Calculated properties

compound, symmetry, case, method, remark, result, measured
cubic zinc-blende GaN with 4.17% of the cations substituted by Zn and 4.17% by Ge, -, "stress-free, Ga44Zn2Ge2N48 SQS supercell, one configuration", DFT-PBEsol, not checked against measurements, lattice constant a 4.499 Å, -
ZnO in the NaCl (B1) structure containing 4.17% sodium and 4.17% gallium on the metal sites, -, "stress-free, Zn44Na2Ga2O48 SQS supercell, one configuration", DFT-PBEsol, not checked against measurements, lattice constant a 4.272 Å, -
La5Cu4As4O4Cl2, I4/mmm, -, DFT-r2SCAN, -, lattice constant a 4.108 Å; lattice constant c 41.941 Å, -
TiO2 in the rutile structure with Al on 1 of the Ti sites and H on 1 of the interstitial sites in 8 formula units, -, "(101) film strained to lattice-match MoO2, minimum-energy configuration among those sampled, P1 space group, ideal rutile coordinate system", DFT-PBEsol, not checked against measurements; for one orientation of the dopants; the film keeps a shear from its dopants' order, lattice constant a 4.711 Å; lattice constant b 4.782 Å; lattice constant c 2.906 Å, -
layered hexagonal (held flat) GaN with Be on 8.33% of the cation sites and Ge on 8.33% of the cation sites, -, "stress-free, one quasi-random Ga40Be4Ge4N48 cell", DFT (LDA), not checked against measurements, lattice constant a 3.229 Å; lattice constant c 4.711 Å, -
perovskite LaLuO3, -, "(110) film at -2% biaxial strain, space group Pnma, pseudocubic axes a ≤ b", DFT-PBEsol, not checked against measurements, lattice constant a 4.151 Å; lattice constant b 4.151 Å; lattice constant c 4.055 Å; volume per formula unit 69.78 Å³; mean bond angle at the anions that join octahedra 142.2 degrees; largest deviation of a cell angle from 90° 2.6 degrees, -
rocksalt-structured ZnO with substitutional Y (12.5% of cation sites) and charge-compensating cation vacancies (6.25% of cation sites), -, "stress-free, Zn39Y6O48 SQS supercell, one configuration", DFT (LDA), not checked against measurements, lattice constant a 4.296 Å, -
"gallium and yttrium co-doped AlN, hexagonal BN-like polymorph with planarity enforced, 8.33% and 8.33% of cation sites respectively", -, "stress-free, Al40Ga4Y4N48 SQS supercell, one configuration", r²SCAN+rVV10, not checked against measurements, lattice constant a 3.355 Å; lattice constant c 4.269 Å, -
aluminum arsenide, F-43m, held under 8 GPa hydrostatic compression, DFT-r2SCAN, -, lattice constant a 5.512 Å, AlAs (F-43m) at ambient pressure: a = 5.66 Å (298 K)
zinc blende Al0.75Sc0.25N with Ca on 8.33% of the cation sites and Hf on 8.33% of the cation sites, -, "stress-free, one quasi-random Al28Sc12Hf4Ca4N48 cell", DFT (LDA), not checked against measurements, lattice constant a 4.568 Å, -
"AlN:Mg (rock salt, 18.8 cation% Mg, 6.25% of N sites vacant for charge compensation)", -, "stress-free, Al39Mg9N45 SQS supercell, one configuration", DFT-PBEsol, not checked against measurements, lattice constant a 4.116 Å, -
"As-doped layered hexagonal Al0.67Sc0.33N, held flat, with As on 8.33% of anion sites", -, "stress-free, Al32Sc16N44As4 SQS supercell, one configuration", r²SCAN+rVV10, not checked against measurements, lattice constant a 3.507 Å; lattice constant c 4.391 Å, -
"Ce-doped layered hexagonal Zn0.67Mg0.33O with charge-compensating cation vacancies (Ce on 2.08%, vacancies on 2.08% of cation sites), layers held flat", -, "stress-free, Zn30Mg16CeO48 SQS supercell, one configuration", DFT (LDA), not checked against measurements, lattice constant a 3.409 Å; lattice constant c 4.302 Å, -
rutile TiO2 codoped with 1 B_Ti and 1 F_O per 16 f.u., -, "lowest-energy arrangement identified, zero stress, space group P1, ideal rutile cell setting with a ≤ b", r²SCAN+rVV10, not checked against measurements; the rutile cell can't hold a distortion that may lower it, lattice constant a 4.578 Å; lattice constant b 4.618 Å; lattice constant c 2.935 Å; volume per formula unit 31.03 Å³; largest deviation of a cell angle from 90° 0.3 degrees, -
AlN in the NaCl (B1) structure containing 4.17% boron and 4.17% lutetium on the metal sites, -, "stress-free, Al44B2Lu2N48 SQS supercell, one configuration", DFT-r2SCAN, not checked against measurements, lattice constant a 4.087 Å, -
GaN in the NaCl (B1) structure containing 4.17% lithium and 4.17% phosphorus on the metal sites, -, "stress-free, Ga44Li2P2N48 SQS supercell, one configuration", DFT-r2SCAN, not checked against measurements, lattice constant a 4.223 Å, -
cubic zinc-blende GaN with 4.17% of the cations substituted by Be and 4.17% by Si, -, "stress-free, Ga44Be2Si2N48 SQS supercell, one configuration", r²SCAN+rVV10, not checked against measurements, lattice constant a 4.455 Å, -
"lithium and scandium co-doped ZnO, hexagonal BN-like polymorph with planarity enforced, 4.17% and 4.17% of cation sites respectively", -, "stress-free, Zn44Li2Sc2O48 SQS supercell, one configuration", r²SCAN+rVV10, not checked against measurements, lattice constant a 3.418 Å; lattice constant c 4.442 Å, -
"Se-for-anion substituted Pca21 HfO2, 1.56% of the anion sites", -, Hf32O63Se cell at its equilibrium lattice parameters, DFT (LDA), not checked against measurements, lattice constant a 5.203 Å; lattice constant b 5.002 Å; lattice constant c 5.007 Å, -
cubic zinc-blende AlN with 12.5% of the cations substituted by Ca and 12.5% by Sn, -, "stress-free, Al36Ca6Sn6N48 SQS supercell, one configuration", DFT (LDA), not checked against measurements, lattice constant a 4.508 Å, -
cubic zinc-blende GaN with 12.5% of the cations substituted by Sr and 12.5% by Zr, -, "stress-free, Ga36Sr6Zr6N48 SQS supercell, one configuration", DFT-PBEsol, not checked against measurements, lattice constant a 4.678 Å, -
a (001) superlattice of perovskite BaTiO3 and BaSnO3, -, "1 and 1 cation planes in turn, stress-free, space group Amm2, pseudocubic axes a ≤ b", DFT-PBEsol, not checked against measurements, lattice constant a 4.088 Å; lattice constant b 4.088 Å; lattice constant c 4.018 Å; volume per formula unit 67.15 Å³; mean bond angle at the anions that join octahedra 175.0 degrees; largest deviation of a cell angle from 90° 0.2 degrees, -
polar orthorhombic ZrO2 doped with 3.12% Mg (cation-site basis) with both compensating (1.56%) and uncompensated (3.12%) vacancies on the O sites, -, "stress-free, Zr31MgO61 SQS supercell, one configuration", DFT-r2SCAN, not checked against measurements, lattice constant a 5.257 Å; lattice constant b 5.070 Å; lattice constant c 5.097 Å, -
"beryllium-doped zinc blende Zn0.67Mg0.33O, 4.17 at.% on the cation sublattice", -, "stress-free, Zn30Mg16Be2O48 SQS supercell, one configuration", DFT-r2SCAN, not checked against measurements, lattice constant a 4.520 Å, -